Calculated properties

* Y<sub>2</sub>TiO<sub>5</sub>(O<sub>2</sub>) [P2<sub>1</sub>/m]: r2SCAN+rVV10 (remark: the magnetic order is undecided) magnetic moment 0.1 μ_B/atom
* V<sub>11</sub>Pt<sub>4</sub>Al<sub>4</sub> [R-3m]: the learned potential PET-OMATPES, at its own relaxed structure and not DFT's mean atomic volume of the MLFF-optimized structure 14.16 Å³/atom, MLFF-predicted E<sub>form</sub> after MLFF relaxation -0.502 eV atom⁻¹, ΔE<sub>MLIP</sub> vs. competing phases (all phases MLIP-relaxed) 69 meV per atom
* C<sub>12</sub>H<sub>8</sub>N<sub>4</sub>S<sub>2</sub> [P2<sub>1</sub>/c]: HSE06+D3 average volume per atom 11 Å³/atom
* Zr<sub>3</sub>O [P6<sub>3</sub>22]: r²SCAN modulus of rigidity (G) 62 GPa, tensile modulus 162 GPa
* Au<sub>2</sub>O<sub>3</sub>Se<sub>3</sub>S [P1]: r2SCAN+rVV10 average volume per atom 20 Å³/atom
* Fe<sub>5</sub>CoGaGe [P4/mmm]: r²SCAN modulus of rigidity (G) 68 GPa, tensile modulus 179 GPa
* Pd<sub>2</sub>HfO<sub>5</sub> [Pm]: r²SCAN average volume per atom 12 Å³/atom
* SrMn2Ge [I4/mmm]: r²SCAN largest atomic magnetic moment 4.04 μB, saturation magnetization 0.27 T, absolute spin polarisation at the Fermi level 10 %
* Cu15Fe3Sc16AlTiO38N [Cm]: r2SCAN+U bulk modulus B 158 GPa
* Hf<sub>2</sub>Ti<sub>2</sub>Pd [I4/mmm], compare: mixture: DFT-LDA volume in the local-density approximation 17.27 Å³/atom, LDA-calculated formation enthalpy ΔH<sub>f</sub> at 0 K -0.286 eV atom⁻¹, highest LDA on-site magnetic moment 0.00 μB
* Cr<sub>2</sub>Ge [P4/nmm]: r²SCAN formation energy per atom 0.0 eV atom⁻¹
* GaMoSbSe5 [P3]: r2SCAN+rVV10 average volume per atom 24 Å³/atom